Calculated properties

ordered GaTe0.5Se0.5 in Ima2, (001) in-plane biaxial strain of +1.5% by hybrid DFT (HSE06) → lattice constant a 6.563 Å, lattice constant b 8.115 Å, lattice constant c 7.942 Å, density 5.434 g/cm³, mean distance to the nearest neighbour 2.702 Å, shortest distance from Se to its first shell of neighbours 2.441 Å
Pt3Pd5V4 in C2 by PET-OMat-S (machine-learned potential) (remark: without LO-TO splitting) → highest zone-center phonon frequency 233 cm⁻¹
ZnSr2H6 in P-3m1 by DFT (LDA) (remark: doubtful: it includes the strain energy of another functional's geometry) → formation energy -0.51 eV per atom
SrAgO2 in P4/mmm by DFT-PBEsol (remark: without LO-TO splitting) → highest zone-center phonon frequency 565 cm⁻¹
SrCaP4O8 in Cm by DFT (LDA) → hole mass (harmonic mean over directions) 1.177 m_e
Ir5Co7 in P3m1 by MACE-MPA-0 (machine-learned potential) (remark: not the ground state) → shear modulus (Hill average) 134.8 GPa, Young's modulus (Hill average) 347.6 GPa, elastic constant C11 524.9 GPa, elastic constant C12 209.0 GPa, elastic constant C13 148.4 GPa, elastic constant C33 432.8 GPa
TlTe in I4/mcm, on the lattice of TlSe by SCAN → density of states within about 0.2 eV of the Fermi level 0.127 states/eV per atom
C2H5N3S3 in Cc by rVV10 → lowest optical phonon at the zone centre (negative if imaginary) 32.98 cm⁻¹
GaZnCo4N2 in P-6m2 by r2SCAN+rVV10 → volume 9.9 Å³ per atom
Ga2Al4FeSc2 in I4/mmm by SevenNet-l3i5 (machine-learned potential) → formation energy -0.50 eV per atom
Ti2CuAl4 in R-3m by DFT-PBEsol → density of states within about 0.2 eV of the Fermi level 0.690 states/eV per atom
WNbCN in Pm, -1.5% biaxial strain parallel to (001), zero out-of-plane strain by DFT (r2SCAN) → density of states within about 0.2 eV of the Fermi level 0.271 states/eV per atom, mean in-plane stress, positive in tension -7.841 GPa
CoPtNiSi3 in Pmm2, -3.6% uniaxial strain along [100] by r2SCAN+rVV10 → volume 13.4 Å³ per atom
HgMn2S2Te in I-4m2 by DFT-PBEsol (remark: not the ground state) → net magnetic moment 1.62 μB per atom
Rh2LaP in Cmmm by DFT (r2SCAN) → density of states within about 0.2 eV of the Fermi level 0.494 states/eV per atom
Fr3HF2 in P-3m1 by HSEsol → mean electron effective mass 0.37 electron masses